Task: estimate the HSE06 hybrid DFT result for an O vacancy with added 2 H near the interface of Al2O3 on GaN(0001) (1.1 Å into the amorphous Al2O3 from interface 1, the Ga face, (0001), of GaN against Al2O3) (remark: one site in one model; includes a wider rearrangement of the stack; a lower structure may be missing; not checked against measurements).
Answer: binding energy (positive if bound) relative to 2 separate atoms of interstitial H 5.1 Å into the amorphous Al2O3 (Fermi level at mid-gap of GaN) -1.95 eV